Simulation summary

Dy2Ni12As7 (P-6) by r²SCAN -> Fermi velocity 1.94 10⁵ m/s
YPdAl (Pnma, no. 62) by r²SCAN -> Fermi velocity 4.52 10⁵ m/s
Ti3W (P21/m) by r²SCAN -> Fermi velocity 2.61 10⁵ m/s, ħω_p,a 3.36 eV, ħω_p,b 5.03 eV, intraband plasma frequency for c-axis polarisation 2.93 eV
Ho2Rh12As7 (P-3) by r²SCAN -> Fermi velocity 2.16 10⁵ m/s
HoPdGa (Pnma) by r²SCAN -> Fermi velocity 4.79 10⁵ m/s